According to CAM-B3LYP, wolframite indium orthotantalate [P2/c] has a calculated bandgap of 8.50 eV.